monoclinic hafnium(IV) oxide, fluorine at an interstitial site next to hydrogen at an interstitial site, charge -1, spin 1/2, about C1 symmetry, nucleus: Hf with 7 O at 2.04 to 2.25 Å, 3.52 Å from the atom with the most spin by r²SCAN on HSE06 geometries (remark: hardly checked against measurements for such a metal; this charge is never the stable one; the orbital term is left out, and may be large; the isotropic part lacks core polarization) => isotropic ¹⁷⁷Hf hyperfine coupling a 9.17 MHz, axial ¹⁷⁷Hf hyperfine coupling b (A∥ = a + 2b) -0.39 MHz